Within r2SCAN+rVV10, a Co substitutional on Hg in mercury(II) telluride (P3₂21) (1 in 12) is found to have a net spin moment of the cell of 3 μB and a largest spin moment on one atom of 2.340 μB.
Within HSE06, AuMgSr(010) (Pnma) (4.5 Å film) is found to have a work function of 2.3 eV.
C₂N₂NbTa₃(11-20) (P-6m2) (6.0 Å film) was studied in HSE03, where its computed band gap equals 0.0 eV.
Within HSE06+D3, silver metaborate (C2/c) is found to have a lattice constant a of 6.190 Å, a lattice constant b of 8.387 Å, a lattice constant c of 4.028 Å, a density of 5.095 g/cm³, a mean distance to the nearest neighbour of 1.646 Å and a β of the conventional cell of 110.0 °.
Within HSE06+D3(BJ), neutral antisite P on the Se sublattice (6-fold site) in P₂Se₄Zr₅ (C2/m) (33-atom cell, from the pure elements) (remark: doubtful: it includes the strain energy of another functional's geometry) is found to have a formation energy of 0.1 eV.
Within LDA, BrCl₂Cs₃(11-20) (P-3m1) (12.4 Å film) is found to have an ionization potential of 5.5 eV.
Within rigid-ion Morse (force field), zinc monoxide(110) (I4cm) (9.0 Å film) is found to have a surface energy of 1.0 J/m2.
Within HSE06, a neutral Se-site vacancy (site 2 of 2) in HgS₆Se₂Zn₇ (P3m1) (48-atom cell) is found to have a computed widest gap near the Fermi level of 1.982 eV and a computed gap between filled and empty levels of 1.982 eV.
Within PBEsol, the (0001) surface of Mn3Ge (P63/mmc) (6.2 Å film) (remark: doubtful) is found to have a mean distance to the nearest neighbour of 2.462 Å, a distance between the film's outermost nuclei of 4.595 Å and a shortest distance between two atoms of 2.423 Å.
The (010) surface of Ca5MnP4 (Cm) (8.1 Å film) was studied in PBEsol (remark: not the ground state), where its magnetic moment equals 0.4 μB/atom.
GeSi₅ (Pmn2₁) was studied in SCAN (remark: doubtful: it includes the strain energy of another functional's geometry), where its formation energy equals 0.0 eV/atom.
Within PBEsol, a neutral Pd vacancy (site 2 of 5) in TiMnPd14 (P4/mmm) (32-atom cell, from the pure elements) is found to have a formation energy of 1.4 eV.